Calculated properties

compound & space group & functional & result \\
\hline
hexagonal In3Sc2Zn3 & P-6m2 & r2SCAN & In quadrupolar coupling constant C_Q (absolute value) 160 MHz; maximum indium nuclear quadrupole resonance (NQR) frequency 26.4 MHz \\
tetragonal GaNbZr2 & P4/mmm & r2SCAN & Nb quadrupolar coupling constant C_Q (absolute value) 20.9 MHz; maximum niobium nuclear quadrupole resonance (NQR) frequency 3.49 MHz; gallium electric field gradient (V_zz) -1.38 ×10²¹ V/m²; η_Q(Ga) 0.05; Ga quadrupolar coupling constant C_Q (absolute value) 5.69 MHz; maximum gallium nuclear quadrupole resonance (NQR) frequency 2.85 MHz \\
MgI2·2H2O & C2/m & r²SCAN+rVV10 & O quadrupolar coupling constant C_Q (absolute value) 9.81 MHz; maximum oxygen nuclear quadrupole resonance (NQR) frequency 2.75 MHz; hydrogen electric field gradient (V_zz) 3.80 ×10²¹ V/m²; η_Q(H) 0.14; H quadrupolar coupling constant C_Q (absolute value) 0.263 MHz; maximum hydrogen nuclear quadrupole resonance (NQR) frequency 0.206 MHz \\
tetragonal IrNiZnZr & I-4m2 & r2SCAN & Ni quadrupolar coupling constant C_Q (absolute value) 3.10 MHz; maximum nickel nuclear quadrupole resonance (NQR) frequency 1.55 MHz; zinc electric field gradient (V_zz) -0.63 ×10²¹ V/m²; η_Q(Zn) 0.00; Zn quadrupolar coupling constant C_Q (absolute value) 1.87 MHz; maximum zinc nuclear quadrupole resonance (NQR) frequency 0.560 MHz \\
BaCo2Ga9 & P6/mmm & r2SCAN & Co quadrupolar coupling constant C_Q (absolute value) 18.2 MHz; maximum cobalt nuclear quadrupole resonance (NQR) frequency 3.90 MHz \\
hexagonal Ba3Bi2N2Sr3 & P63/mmc & r²SCAN+rVV10 & Sr quadrupolar coupling constant C_Q (absolute value) 148 MHz; maximum strontium nuclear quadrupole resonance (NQR) frequency 24.7 MHz; nitrogen electric field gradient (V_zz) -0.176 ×10²¹ V/m²; η_Q(N) 0.00; N quadrupolar coupling constant C_Q (absolute value) 0.087 MHz; maximum nitrogen nuclear quadrupole resonance (NQR) frequency 0.065 MHz \\
monoclinic CrMnS4 & C2/m & r²SCAN+rVV10 & Cr quadrupolar coupling constant C_Q (absolute value) 0.852 MHz; maximum chromium nuclear quadrupole resonance (NQR) frequency 0.488 MHz \\
orthorhombic BaCa2CdS4 & Cmcm & r²SCAN+rVV10 & Ca quadrupolar coupling constant C_Q (absolute value) 1.62 MHz; maximum calcium nuclear quadrupole resonance (NQR) frequency 0.346 MHz; cadmium electric field gradient (V_zz) 0.99 ×10²¹ V/m²; η_Q(Cd) 0.58 \\
monoclinic CoMn2V8 & C2/m & r2SCAN & Co quadrupolar coupling constant C_Q (absolute value) 14.1 MHz; maximum cobalt nuclear quadrupole resonance (NQR) frequency 2.99 MHz \\
tetragonal Pt2ScSr & P4/mmm & r2SCAN & Sc quadrupolar coupling constant C_Q (absolute value) 9.09 MHz; maximum scandium nuclear quadrupole resonance (NQR) frequency 1.95 MHz \\
tetragonal Cr2Ir3Zn & P4/mmm & r2SCAN & Zn quadrupolar coupling constant C_Q (absolute value) 3.46 MHz; maximum zinc nuclear quadrupole resonance (NQR) frequency 1.04 MHz \\
tetragonal CuInLa2 & P4/mmm & r2SCAN & Cu quadrupolar coupling constant C_Q (absolute value) 3.86 MHz; maximum copper nuclear quadrupole resonance (NQR) frequency 1.93 MHz; indium electric field gradient (V_zz) -9.86 ×10²¹ V/m²; η_Q(In) 0.00; In quadrupolar coupling constant C_Q (absolute value) 184 MHz; maximum indium nuclear quadrupole resonance (NQR) frequency 30.7 MHz \\
tetragonal Cl2CuF2Rb2 & I4/mmm & r²SCAN+U & Cu quadrupolar coupling constant C_Q (absolute value) 124 MHz; maximum copper nuclear quadrupole resonance (NQR) frequency 62.0 MHz; chlorine electric field gradient (V_zz) 13.3 ×10²¹ V/m²; η_Q(Cl) 0.00; Cl quadrupolar coupling constant C_Q (absolute value) 26.2 MHz; maximum chlorine nuclear quadrupole resonance (NQR) frequency 13.1 MHz \\
orthorhombic Pt2SbSr2 & Immm & r²SCAN+rVV10 & Sb quadrupolar coupling constant C_Q (absolute value) 268 MHz; maximum antimony nuclear quadrupole resonance (NQR) frequency 79.9 MHz \\
Sc2Ti3TaN6 & C2/m & r2SCAN & Ta quadrupolar coupling constant C_Q (absolute value) 244 MHz; maximum tantalum nuclear quadrupole resonance (NQR) frequency 51.4 MHz \\
Nb3Mn3Ge2Si & P-62m & r2SCAN & Mn quadrupolar coupling constant C_Q (absolute value) 11.2 MHz; maximum manganese nuclear quadrupole resonance (NQR) frequency 3.15 MHz; germanium electric field gradient (V_zz) -0.54 ×10²¹ V/m²; η_Q(Ge) 0.98; Ge quadrupolar coupling constant C_Q (absolute value) 2.54 MHz; maximum germanium nuclear quadrupole resonance (NQR) frequency 0.388 MHz \\
triclinic Cu6F11MgO & P1 & r²SCAN+U & O quadrupolar coupling constant C_Q (absolute value) 4.47 MHz; maximum oxygen nuclear quadrupole resonance (NQR) frequency 1.33 MHz \\
monoclinic BiNiZr3 & P21/m & r2SCAN & Bi quadrupolar coupling constant C_Q (absolute value) 87.5 MHz; maximum bismuth nuclear quadrupole resonance (NQR) frequency 14.5 MHz \\
monoclinic CdCl6Li2Sr & C2/c & r²SCAN+rVV10 & Sr quadrupolar coupling constant C_Q (absolute value) 25.3 MHz; maximum strontium nuclear quadrupole resonance (NQR) frequency 4.20 MHz; cadmium electric field gradient (V_zz) 5.53 ×10²¹ V/m²; η_Q(Cd) 0.79 \\
tetragonal Au3Ga4La & P4/mmm & r2SCAN & Ga quadrupolar coupling constant C_Q (absolute value) 10.8 MHz; maximum gallium nuclear quadrupole resonance (NQR) frequency 5.40 MHz \\
C26H24N2O10S2Zn & P-1 & r²SCAN+rVV10 & Zn quadrupolar coupling constant C_Q (absolute value) 14.5 MHz; maximum zinc nuclear quadrupole resonance (NQR) frequency 4.30 MHz; sulfur electric field gradient (V_zz) -20.0 ×10²¹ V/m²; η_Q(S) 0.40; S quadrupolar coupling constant C_Q (absolute value) 33.5 MHz; maximum sulfur nuclear quadrupole resonance (NQR) frequency 17.2 MHz \\
In2ZrI4Cl2 & C2/m & r²SCAN+rVV10 & Zr quadrupolar coupling constant C_Q (absolute value) 48.6 MHz; maximum zirconium nuclear quadrupole resonance (NQR) frequency 14.6 MHz; iodine electric field gradient (V_zz) -14.9 ×10²¹ V/m²; η_Q(I) 0.80; I quadrupolar coupling constant C_Q (absolute value) 248 MHz; maximum iodine nuclear quadrupole resonance (NQR) frequency 67.8 MHz \\
orthorhombic B4MoNbTa2 & Amm2 & r2SCAN & Nb quadrupolar coupling constant C_Q (absolute value) 17.2 MHz; maximum niobium nuclear quadrupole resonance (NQR) frequency 2.84 MHz; molybdenum electric field gradient (V_zz) 4.45 ×10²¹ V/m²; η_Q(Mo) 0.06; Mo quadrupolar coupling constant C_Q (absolute value) 2.37 MHz; maximum molybdenum nuclear quadrupole resonance (NQR) frequency 0.710 MHz \\
orthorhombic B4CrHf & Cmmm & r2SCAN & Cr quadrupolar coupling constant C_Q (absolute value) 6.99 MHz; maximum chromium nuclear quadrupole resonance (NQR) frequency 3.68 MHz \\
tetragonal Co2Mg2Si & P4/mbm & r2SCAN & Co quadrupolar coupling constant C_Q (absolute value) 53.8 MHz; maximum cobalt nuclear quadrupole resonance (NQR) frequency 11.3 MHz; silicon electric field gradient (V_zz) 5.98 ×10²¹ V/m²; η_Q(Si) 0.00 \\
Ca3In3SnBi2 & P-62m & r²SCAN+rVV10 & In quadrupolar coupling constant C_Q (absolute value) 52.0 MHz; maximum indium nuclear quadrupole resonance (NQR) frequency 8.63 MHz; tin electric field gradient (V_zz) 6.61 ×10²¹ V/m²; η_Q(Sn) 0.00; bismuth electric field gradient (V_zz) -51.1 ×10²¹ V/m²; η_Q(Bi) 0.00 \\
monoclinic Ba3CaS6Sr2 & C2/m & r²SCAN+rVV10 & Ca quadrupolar coupling constant C_Q (absolute value) 0.329 MHz; maximum calcium nuclear quadrupole resonance (NQR) frequency 0.070 MHz \\
triclinic BaBeN3Np & P-1 & r2SCAN & Be quadrupolar coupling constant C_Q (absolute value) 1.20 MHz; maximum beryllium nuclear quadrupole resonance (NQR) frequency 0.636 MHz \\
triclinic As2F14H2Hg & P-1 & r²SCAN+rVV10 & H quadrupolar coupling constant C_Q (absolute value) 0.225 MHz; maximum hydrogen nuclear quadrupole resonance (NQR) frequency 0.170 MHz \\
monoclinic LaO4Sb & P21/c & r2SCAN & Sb quadrupolar coupling constant C_Q (absolute value) 48.2 MHz; maximum antimony nuclear quadrupole resonance (NQR) frequency 13.1 MHz \\
orthorhombic BIrSr & Cmce & r2SCAN & B quadrupolar coupling constant C_Q (absolute value) 1.95 MHz; maximum boron nuclear quadrupole resonance (NQR) frequency 1.12 MHz \\
tetragonal AsI2NZn4 & I-4 & r2SCAN & As quadrupolar coupling constant C_Q (absolute value) 15.6 MHz; maximum arsenic nuclear quadrupole resonance (NQR) frequency 7.78 MHz; nitrogen electric field gradient (V_zz) 0.69 ×10²¹ V/m²; η_Q(N) 0.00; N quadrupolar coupling constant C_Q (absolute value) 0.342 MHz; maximum nitrogen nuclear quadrupole resonance (NQR) frequency 0.256 MHz \\